Simulation summary

## TaMoS4 (P-6m2), Sb substituting for Mo, 1 in 4
optB88-vdW results
remark: doubtful
near-Fermi-level density of states (DOS, window half-width ≈ 0.4 eV): 0.455 states/eV per atom

## W2SeTe3 (Pm, #6), neutral interstitial hydrogen atom, cell size N_atoms = 24
r²SCAN results
near-Fermi-level density of states (DOS, window half-width ≈ 0.4 eV): 0.258 states/eV per atom

## TiTa3Al2C2 (P3m1, #156)
GGA-PBEsol results
near-Fermi-level density of states (DOS, window half-width ≈ 0.4 eV): 0.328 states/eV per atom

## PdIr3Co12 (P-6m2, #187)
r²SCAN results
near-Fermi-level density of states (DOS, window half-width ≈ 0.4 eV): 0.821 states/eV per atom
spin polarization P close to the Fermi level: -49.26 %
maximum atom-resolved spin moment: 2.005 μB

## Ti2TaNbAl12 (Pmmm, #47), neutral missing titanium atom, cell size N_atoms = 32
GGA-PBEsol results
near-Fermi-level density of states (DOS, window half-width ≈ 0.4 eV): 0.332 states/eV per atom

## WHf3Se8 (Pmm2), Bi substituting for Se (site 4 of 4), 1 in 16
vdW-DF-cx results
near-Fermi-level density of states (DOS, window half-width ≈ 0.4 eV): 0.519 states/eV per atom

## fcc Ir, substitutional palladium dopant, 1 out of 27
LDA (VWN) results
near-Fermi-level density of states (DOS, window half-width ≈ 0.4 eV): 0.976 states/eV per atom

## HfNbCN (R3m, #160), boron substituting for carbon, +1.5% biaxial strain in the (0001) plane, 1/7 doping
GGA-PBE results
near-Fermi-level density of states (DOS, window half-width ≈ 0.4 eV): 0.325 states/eV per atom